First-principles data

crystal & symmetry & theory & lowest Γ-point phonon frequency excluding acoustic modes (imaginary reported as negative) [cm^-1] \\
\hline
Os4GeSi3 & R3 & PET-OMat-S (machine-learned potential) & 118.8 \\